Computed values

Calculations on an isolated He⁰–Ag⁰ atom pair (lowest-energy electronic solution found, vs. two non-interacting atoms) with scalar-relativistic LDA (remark: not checked against measurements) yield an interatomic potential at 0.7 Å of 69.73 eV, an interatomic potential at 0.8 Å of 42.80 eV, an interatomic potential at 0.9 Å of 26.59 eV, an interatomic potential at 1 Å of 16.55 eV, an interatomic potential at 1.1 Å of 10.30 eV and an interatomic potential at 1.2 Å of 6.429 eV.

Calculations on one triplet O2 molecule in BPSG dielectric containing three boron and two phosphorus atoms per 14 silicon atoms (represented by Si28B6P4O75) (at one cell's bottleneck, in a ring of 4 Si, 1 B, 2 P and 7 O atoms, centred 1.82 Å from the nearest atom of the undisturbed glass, closest contact O to O 2.43 Å) with r²SCAN+rVV10 (remark: the glass is a bond-switching model; the search can miss sites where the gas takes an electron or reacts) yield a diffusion jump length λ of 5.2 Å, a maximum net displacement of a glass atom in the jump over the barrier of 0.5 Å, a single-hop migration barrier from the shallower site (coarser settings) of 0.59 eV and a ΔE‡ for that one hop from the deeper to the shallower site (coarser settings) of 0.95 eV.